Q: What does LAK on r²SCAN geometries give for a Zn atom (bonded to 4 O at 1.96 to 2.08 Å) in low-density a-InGaZnO4 (ρ = 5.24 g/cm³) (defect-free, melt-quenched sample 2) (remark: such values missed their lab check; a learned potential made the glass)?
A: The C_Q(⁶⁷Zn) is 26.2 MHz.